Simulation summary

Compound  Space group  Method  Result
Li2TcI6  R-3  r2SCAN+rVV10  field gradient Vzz (Li) 0.00 ×10²¹ V/m²; field gradient Vzz (Tc) -0.28 ×10²¹ V/m²; field gradient's asymmetry (Tc) 0.62; quadrupole coupling size (Tc) 0.883 MHz; highest NQR line (Tc) 0.142 MHz; field gradient Vzz (I) 45.4 ×10²¹ V/m²
Cs3PCl7  P4/mbm  r2SCAN+rVV10  field gradient Vzz (P) -0.96 ×10²¹ V/m²; field gradient's asymmetry (P) 0.03
SbNSe  P21/c  r2SCAN+rVV10  field gradient Vzz (Sb) -27.7 ×10²¹ V/m²; field gradient's asymmetry (Sb) 0.62; quadrupole coupling size (Sb) 363 MHz; highest NQR line (Sb) 102 MHz; field gradient Vzz (N) -11.4 ×10²¹ V/m²; field gradient's asymmetry (N) 0.02
SrBiGaO4  Cmcm  DFT-r2SCAN  field gradient Vzz (Sr) -5.81 ×10²¹ V/m²; field gradient's asymmetry (Sr) 0.66; quadrupole coupling size (Sr) 42.9 MHz; highest NQR line (Sr) 6.89 MHz; field gradient Vzz (Bi) -43.7 ×10²¹ V/m²; field gradient's asymmetry (Bi) 0.46
Y2MgAl2  P4/mbm  DFT-r2SCAN  field gradient Vzz (Y) -5.86 ×10²¹ V/m²; field gradient's asymmetry (Y) 0.48; field gradient Vzz (Mg) 0.80 ×10²¹ V/m²; field gradient's asymmetry (Mg) 0.00; quadrupole coupling size (Mg) 3.87 MHz; highest NQR line (Mg) 1.16 MHz
La3Ni2In4  C2/m  DFT-r2SCAN  field gradient Vzz (Ni) 7.39 ×10²¹ V/m²; field gradient's asymmetry (Ni) 0.17; quadrupole coupling size (Ni) 28.9 MHz; highest NQR line (Ni) 14.5 MHz
ZnIn2S4  P2/m  r2SCAN+rVV10  field gradient Vzz (Zn) -1.97 ×10²¹ V/m²; field gradient's asymmetry (Zn) 0.26; quadrupole coupling size (Zn) 5.81 MHz; highest NQR line (Zn) 1.72 MHz
Sr2WO5  Cmcm  DFT-r2SCAN  field gradient Vzz (Sr) -6.62 ×10²¹ V/m²; field gradient's asymmetry (Sr) 0.84; quadrupole coupling size (Sr) 48.8 MHz; highest NQR line (Sr) 7.65 MHz; field gradient Vzz (W) 37.9 ×10²¹ V/m²; field gradient's asymmetry (W) 0.22
K3YSb2Se6  C2/m  r2SCAN+rVV10  field gradient Vzz (Y) 1.92 ×10²¹ V/m²; field gradient's asymmetry (Y) 0.04; field gradient Vzz (Sb) -1.07 ×10²¹ V/m²; field gradient's asymmetry (Sb) 0.02; quadrupole coupling size (Sb) 14.0 MHz; highest NQR line (Sb) 4.20 MHz
Cs2LiLa(BO3)2  Pbcm  DFT-r2SCAN  field gradient Vzz (Cs) 8.31 ×10²¹ V/m²; field gradient's asymmetry (Cs) 0.73; quadrupole coupling size (Cs) 0.689 MHz; highest NQR line (Cs) 0.139 MHz; field gradient Vzz (Li) 0.113 ×10²¹ V/m²; field gradient's asymmetry (Li) 0.43
Y3CuSnS7  P63  DFT-r2SCAN  field gradient Vzz (Y) -5.20 ×10²¹ V/m²; field gradient's asymmetry (Y) 0.21; field gradient Vzz (Cu) 9.59 ×10²¹ V/m²; field gradient's asymmetry (Cu) 0.00; quadrupole coupling size (Cu) 51.0 MHz; highest NQR line (Cu) 25.5 MHz
Sr2LaIrO6  P21/c  DFT-r2SCAN  field gradient Vzz (Sr) -4.71 ×10²¹ V/m²; field gradient's asymmetry (Sr) 0.19; quadrupole coupling size (Sr) 34.7 MHz; highest NQR line (Sr) 5.77 MHz; field gradient Vzz (La) 2.67 ×10²¹ V/m²; field gradient's asymmetry (La) 0.48
C14H17BrN2  P21  r2SCAN+rVV10  field gradient Vzz (Br) 5.76 ×10²¹ V/m²; field gradient's asymmetry (Br) 0.19; quadrupole coupling size (Br) 43.0 MHz; highest NQR line (Br) 21.6 MHz
Na2MnHf2Te6  C2/m  r2SCAN+rVV10  field gradient Vzz (Na) 0.127 ×10²¹ V/m²; field gradient's asymmetry (Na) 0.75; quadrupole coupling size (Na) 0.320 MHz; highest NQR line (Na) 0.174 MHz; field gradient Vzz (Mn) -0.85 ×10²¹ V/m²; field gradient's asymmetry (Mn) 0.53
CaAg5F8  I-4  DFT-r2SCAN  field gradient Vzz (Ca) 2.99 ×10²¹ V/m²; field gradient's asymmetry (Ca) 0.00; quadrupole coupling size (Ca) 2.95 MHz; highest NQR line (Ca) 0.632 MHz
La2NiPdAs2  P-6m2  DFT-r2SCAN  field gradient Vzz (La) -2.12 ×10²¹ V/m²; field gradient's asymmetry (La) 0.00; quadrupole coupling size (La) 10.6 MHz; highest NQR line (La) 2.26 MHz; field gradient Vzz (Ni) 6.14 ×10²¹ V/m²; field gradient's asymmetry (Ni) 0.00
Sr3Pd4Al2  C2/m  DFT-r2SCAN  field gradient Vzz (Al) 2.96 ×10²¹ V/m²; field gradient's asymmetry (Al) 0.23; quadrupole coupling size (Al) 10.5 MHz; highest NQR line (Al) 3.12 MHz
Pd8AlGe2  Immm  DFT-r2SCAN  field gradient Vzz (Al) 1.08 ×10²¹ V/m²; field gradient's asymmetry (Al) 0.37; quadrupole coupling size (Al) 3.83 MHz; highest NQR line (Al) 1.12 MHz; field gradient Vzz (Ge) 3.31 ×10²¹ V/m²; field gradient's asymmetry (Ge) 0.26
MoCo2B4  Immm  DFT-r2SCAN  field gradient Vzz (Mo) 3.08 ×10²¹ V/m²; field gradient's asymmetry (Mo) 0.83; quadrupole coupling size (Mo) 1.64 MHz; highest NQR line (Mo) 0.445 MHz; field gradient Vzz (Co) 1.88 ×10²¹ V/m²; field gradient's asymmetry (Co) 0.43
tavorite-type NaFe(SO4)F  -  r2SCAN+U  field gradient Vzz (S) 0.34 ×10²¹ V/m²; field gradient's asymmetry (S) 0.82; quadrupole coupling size (S) 0.576 MHz; highest NQR line (S) 0.318 MHz; field gradient Vzz (F) 7.23 ×10²¹ V/m²; field gradient's asymmetry (F) 0.54
La4NiCo3O12  P-1  r2SCAN+U  field gradient Vzz (Ni) -2.09 ×10²¹ V/m²; field gradient's asymmetry (Ni) 0.83; quadrupole coupling size (Ni) 8.20 MHz; highest NQR line (Ni) 4.54 MHz
Pt2Sb  C2/m  DFT-r2SCAN  field gradient Vzz (Sb) 5.48 ×10²¹ V/m²; field gradient's asymmetry (Sb) 0.10; quadrupole coupling size (Sb) 71.9 MHz; highest NQR line (Sb) 21.5 MHz
CsAcHgSe3  Cmcm  r2SCAN+rVV10  field gradient Vzz (Cs) 1.41 ×10²¹ V/m²; field gradient's asymmetry (Cs) 0.25; quadrupole coupling size (Cs) 0.117 MHz; highest NQR line (Cs) 0.025 MHz; field gradient Vzz (Ac) -6.55 ×10²¹ V/m²; field gradient's asymmetry (Ac) 0.56
TlSrSeI  R3m  r2SCAN+rVV10  field gradient Vzz (Se) -0.015 ×10²¹ V/m²; field gradient's asymmetry (Se) 0.00; field gradient Vzz (I) 5.03 ×10²¹ V/m²; field gradient's asymmetry (I) 0.00; quadrupole coupling size (I) 83.6 MHz; highest NQR line (I) 25.1 MHz